{"formula": "2H-SiGe", "xc": "Tersoff (force field)", "shear modulus (Hill average) [GPa]": 56.95, "Young's modulus (Hill average) [GPa]": 140.1, "energy relative to the Cm structure [meV/atom]": 1.35}
{"formula": "Ga4Se3S", "sg": "Pm", "xc": "SevenNet-l3i5+D3(BJ) (machine-learned potential)", "shear modulus (Hill average) [GPa]": 15.09, "Young's modulus (Hill average) [GPa]": 39.42, "Poisson's ratio (Hill average)": 0.306}
{"formula": "In3P2As", "sg": "C2221", "xc": "GFN1-xTB (tight binding)", "shear modulus (Hill average) [GPa]": 21.20, "Young's modulus (Hill average) [GPa]": 57.12, "highest zone-centre vibration of the computed cell [cm⁻¹]": 339.7, "energy relative to the I-4m2 order [meV/atom]": -4.372}
{"formula": "MgK2O2", "sg": "Immm", "xc": "DFT (PBE)", "shear modulus (Hill average) [GPa]": 14.95, "Young's modulus (Hill average) [GPa]": 39.97, "Poisson's ratio (Hill average)": 0.337, "longitudinal speed of sound in a polycrystal [km/s]": 5.062, "transverse speed of sound in a polycrystal [km/s]": 2.513}
{"formula": "RbSrI3", "sg": "Pnma", "xc": "PET-OMAD-S+D3(BJ) (machine-learned potential)", "remark": "doubtful: it relaxed to a cell whose proportions differ from the given one's by over 8%", "shear modulus (Hill average) [GPa]": 6.93, "Young's modulus (Hill average) [GPa]": 18.10, "Poisson's ratio (Hill average)": 0.306, "longitudinal speed of sound in a polycrystal [km/s]": 2.295, "transverse speed of sound in a polycrystal [km/s]": 1.214, "elastic Debye temperature [K]": 119.0}
{"formula": "PtK2H6", "sg": "Fm-3m", "xc": "DFT (PBEsol)", "shear modulus (Hill average) [GPa]": 9.53, "Young's modulus (Hill average) [GPa]": 24.35, "elastic constant C11 [GPa]": 30.33, "elastic constant C12 [GPa]": 12.15, "elastic constant C44 [GPa]": 9.84}
{"formula": "Li6CSe", "sg": "P-6m2", "xc": "PET-OMat-S (machine-learned potential)", "shear modulus (Hill average) [GPa]": 17.94, "Young's modulus (Hill average) [GPa]": 46.10, "elastic constant C11 [GPa]": 69.13, "elastic constant C12 [GPa]": 43.39, "elastic constant C13 [GPa]": 1.62, "elastic constant C33 [GPa]": 91.51}
{"formula": "BaB6", "sg": "Pm-3m", "xc": "AM05", "shear modulus (Hill average) [GPa]": 133.4, "Young's modulus (Hill average) [GPa]": 308.4, "elastic constant C11 [GPa]": 396.4, "elastic constant C12 [GPa]": 25.83, "elastic constant C44 [GPa]": 106.9, "Poisson's ratio (Hill average)": 0.156, "measured": "Young's modulus 385.4 GPa (293 K)"}
{"formula": "FePt2Ni", "sg": "Pmmm", "xc": "SevenNet-l3i5 (machine-learned potential)", "shear modulus (Hill average) [GPa]": 76.63, "Young's modulus (Hill average) [GPa]": 201.7, "Poisson's ratio (Hill average)": 0.316, "longitudinal speed of sound in a polycrystal [km/s]": 4.303, "transverse speed of sound in a polycrystal [km/s]": 2.232, "elastic Debye temperature [K]": 311.5}
{"formula": "HfCo3", "sg": "R-3m", "xc": "PET-OMat-S (machine-learned potential)", "shear modulus (Hill average) [GPa]": 52.59, "Young's modulus (Hill average) [GPa]": 141.9, "elastic constant C11 [GPa]": 230.5, "elastic constant C12 [GPa]": 122.3, "elastic constant C13 [GPa]": 106.8, "elastic constant C33 [GPa]": 277.3}
{"formula": "Zn4ScNaP4", "sg": "P2/m", "xc": "DFT (PBEsol)", "remark": "doubtful", "shear modulus (Hill average) [GPa]": 48.34, "Young's modulus (Hill average) [GPa]": 120.1, "Poisson's ratio (Hill average)": 0.242, "longitudinal speed of sound in a polycrystal [km/s]": 5.714, "transverse speed of sound in a polycrystal [km/s]": 3.335, "elastic Debye temperature [K]": 425.6}
{"formula": "SnSi7", "sg": "P-43m", "xc": "r2SCAN meta-GGA", "shear modulus (Hill average) [GPa]": 60.18, "Young's modulus (Hill average) [GPa]": 146.8, "elastic constant C11 [GPa]": 148.7, "elastic constant C12 [GPa]": 56.38, "elastic constant C44 [GPa]": 71.89}
{"formula": "NbTa5", "sg": "P2/m", "xc": "PET-MAD-S 1.6 (machine-learned potential)", "shear modulus (Hill average) [GPa]": 30.73, "Young's modulus (Hill average) [GPa]": 85.47}
{"formula": "WGeSn", "sg": "C2/m", "xc": "MACE-MPA-0 (machine-learned potential)", "shear modulus (Hill average) [GPa]": 81.16, "Young's modulus (Hill average) [GPa]": 209.3, "Poisson's ratio (Hill average)": 0.289, "longitudinal speed of sound in a polycrystal [km/s]": 4.763, "transverse speed of sound in a polycrystal [km/s]": 2.594, "elastic Debye temperature [K]": 333.6}
{"formula": "AlCuCs2Cl6", "sg": "P4/mmm", "xc": "PET-OMAD-S (machine-learned potential)", "shear modulus (Hill average) [GPa]": 15.94, "Young's modulus (Hill average) [GPa]": 39.29, "elastic constant C11 [GPa]": 62.70, "elastic constant C12 [GPa]": 28.68, "elastic constant C13 [GPa]": 15.17, "elastic constant C33 [GPa]": 20.39}
{"formula": "Zr4MgO8", "sg": "R-3m", "xc": "MACE-MPA-0 (machine-learned potential)", "shear modulus (Hill average) [GPa]": 42.28, "Young's modulus (Hill average) [GPa]": 111.7, "elastic constant C11 [GPa]": 214.8, "elastic constant C12 [GPa]": 92.93, "elastic constant C13 [GPa]": 50.47, "elastic constant C33 [GPa]": 149.2}
{"formula": "wurtzite InP", "xc": "DFT-LDA", "shear modulus (Hill average) [GPa]": 33.44, "Young's modulus (Hill average) [GPa]": 86.79, "elastic constant C11 [GPa]": 120.0, "elastic constant C12 [GPa]": 52.90, "elastic constant C13 [GPa]": 39.79, "measured": "InP (F-43m): shear modulus 33 GPa, Young's modulus 86 GPa"}
{"formula": "ScSrB4C4", "sg": "P4/m", "xc": "PET-OMAD-S (machine-learned potential)", "shear modulus (Hill average) [GPa]": 102.5, "Young's modulus (Hill average) [GPa]": 252.8, "elastic constant C11 [GPa]": 470.7, "elastic constant C12 [GPa]": 203.4, "elastic constant C13 [GPa]": 34.70, "elastic constant C33 [GPa]": 177.0}
{"formula": "WTiO5", "sg": "Cc", "xc": "PET-MAD-S 1.6 (machine-learned potential)", "shear modulus (Hill average) [GPa]": 62.54, "Young's modulus (Hill average) [GPa]": 157.7, "Poisson's ratio (Hill average)": 0.261, "longitudinal speed of sound in a polycrystal [km/s]": 5.455, "transverse speed of sound in a polycrystal [km/s]": 3.102, "elastic Debye temperature [K]": 456.5}
{"formula": "anatase TiO2", "sg": "I41/amd", "xc": "DFT (PBEsol)", "shear modulus (Hill average) [GPa]": 57.37, "Young's modulus (Hill average) [GPa]": 156.4, "elastic constant C11 [GPa]": 357.9, "elastic constant C12 [GPa]": 153.7, "elastic constant C13 [GPa]": 148.7, "measured": "TiO2 (phase not stated): shear modulus 111 GPa, Young's modulus 290 GPa (ceramic)"}
{"formula": "ZnMgO2", "sg": "R-3m", "xc": "rigid-ion Morse (force field)", "shear modulus (Hill average) [GPa]": 106.8, "Young's modulus (Hill average) [GPa]": 267.1, "energy relative to the I-42d structure [meV/atom]": -116.2}
{"formula": "Al2PtCo", "sg": "Imm2", "xc": "MACE-MPA-0 (machine-learned potential)", "shear modulus (Hill average) [GPa]": 55.78, "Young's modulus (Hill average) [GPa]": 152.6, "Poisson's ratio (Hill average)": 0.367, "longitudinal speed of sound in a polycrystal [km/s]": 5.234, "transverse speed of sound in a polycrystal [km/s]": 2.396, "elastic Debye temperature [K]": 340.5}
{"formula": "ScIn3O6", "sg": "R-3", "case": "R-3 configuration, 50% heteroatomic pairs", "xc": "SevenNet-0 (machine-learned potential)", "shear modulus (Hill average) [GPa]": 56.31, "Young's modulus (Hill average) [GPa]": 150.8, "highest zone-centre vibration of the computed cell [cm⁻¹]": 574.2, "energy relative to the R3 order [meV/atom]": 0.288, "Poisson's ratio (Hill average)": 0.339, "longitudinal speed of sound in a polycrystal [km/s]": 6.100}
{"formula": "In3P2Sb", "sg": "Imm2", "xc": "BLYP", "shear modulus (Hill average) [GPa]": 24.64, "Young's modulus (Hill average) [GPa]": 61.46, "Poisson's ratio (Hill average)": 0.247, "Vickers hardness (empirical estimate) [GPa]": 3.721, "longitudinal speed of sound in a polycrystal [km/s]": 3.985, "transverse speed of sound in a polycrystal [km/s]": 2.309}
{"formula": "RbH", "sg": "Fm-3m", "case": "on the lattice of CsH", "xc": "PET-OMAD-S (machine-learned potential)", "shear modulus (Hill average) [GPa]": 6.80, "Young's modulus (Hill average) [GPa]": 14.85, "elastic constant C11 [GPa]": 13.34, "elastic constant C12 [GPa]": 2.41, "elastic constant C44 [GPa]": 7.87, "Poisson's ratio (Hill average)": 0.091}
{"formula": "Co6FeMn", "sg": "P4/mmm", "xc": "MEAM (force field)", "shear modulus (Hill average) [GPa]": 77.50, "Young's modulus (Hill average) [GPa]": 205.9}
{"formula": "SrCaLi2H6", "sg": "P4/mmm", "xc": "PET-OMat-S (machine-learned potential)", "shear modulus (Hill average) [GPa]": 48.85, "Young's modulus (Hill average) [GPa]": 106.8, "elastic constant C11 [GPa]": 110.3, "elastic constant C12 [GPa]": 12.31, "elastic constant C13 [GPa]": 9.44, "elastic constant C33 [GPa]": 110.9}
{"formula": "Al3In2P5", "sg": "R3m", "xc": "PET-OMat-S (machine-learned potential)", "shear modulus (Hill average) [GPa]": 38.79, "Young's modulus (Hill average) [GPa]": 98.64, "Poisson's ratio (Hill average)": 0.272, "Vickers hardness (empirical estimate) [GPa]": 5.857, "longitudinal speed of sound in a polycrystal [km/s]": 6.061, "transverse speed of sound in a polycrystal [km/s]": 3.394}
{"formula": "CdZn3S3Se", "sg": "Amm2", "xc": "Stillinger-Weber (force field)", "shear modulus (Hill average) [GPa]": 36.43, "Young's modulus (Hill average) [GPa]": 94.96, "Poisson's ratio (Hill average)": 0.303, "longitudinal speed of sound in a polycrystal [km/s]": 5.294, "transverse speed of sound in a polycrystal [km/s]": 2.813, "elastic Debye temperature [K]": 335.0}
{"formula": "MnFeCo3Ni3", "sg": "P4mm", "xc": "MACE-MPA-0 (machine-learned potential)", "shear modulus (Hill average) [GPa]": 84.94, "Young's modulus (Hill average) [GPa]": 218.9, "elastic constant C11 [GPa]": 233.3, "elastic constant C12 [GPa]": 144.0, "elastic constant C13 [GPa]": 137.4, "elastic constant C33 [GPa]": 250.8}
{"formula": "antiperovskite Ca3PbO", "sg": "Pm-3m", "xc": "MACE-MPA-0 (machine-learned potential)", "shear modulus (Hill average) [GPa]": 40.10, "Young's modulus (Hill average) [GPa]": 96.24, "elastic constant C11 [GPa]": 94.77, "elastic constant C12 [GPa]": 32.85, "elastic constant C44 [GPa]": 47.67, "Poisson's ratio (Hill average)": 0.200}
{"formula": "Mn2IrFe", "sg": "Fm-3m", "xc": "SevenNet-0 (machine-learned potential)", "shear modulus (Hill average) [GPa]": 42.44, "Young's modulus (Hill average) [GPa]": 118.8, "elastic constant C11 [GPa]": 222.7, "elastic constant C12 [GPa]": 182.6, "elastic constant C44 [GPa]": 69.84, "Poisson's ratio (Hill average)": 0.399}